Within r2SCAN, monoclinic Ga3InPt2Sc2 [Cm] is found to have an In 5p orbital occupancy per atom of 2.3, a centroid of the occupied In 5p PDOS (EF = 0) of -3.42 eV, a Ga 4s orbital occupancy per atom of 1.1, a centroid of the occupied Ga 4s PDOS (EF = 0) of -7.04 eV, a Ga 4p orbital occupancy per atom of 2.4 and a centroid of the occupied Ga 4p PDOS (EF = 0) of -3.46 eV.
hexagonal In3Pt2Gd3 [P-62m] was studied in r2SCAN, where its In 5s orbital occupancy per atom equals 1.1, its centroid of the occupied In 5s PDOS (EF = 0) equals -5.58 eV, its In 5p orbital occupancy per atom equals 2.1 and its centroid of the occupied In 5p PDOS (EF = 0) equals -2.37 eV.